{"formula": "InGaZnO₄ (amorphous)", "case": "O atom (bonded to 3 Ga; 3.98 Å from the defect) at an O vacancy (charge 0; the missing O was bonded to 2 Ga and 1 Zn; nearest metals Ga at 1.6 Å, Zn at 1.6 Å, Ga at 1.7 Å, Zn at 3.1 Å and In at 3.3 Å)", "xc": "LAK on r2SCAN geometries", "remark": "such values missed their lab check; a learned potential made the glass", "oxygen-17 quadrupolar coupling C_Q [MHz]": 5.27}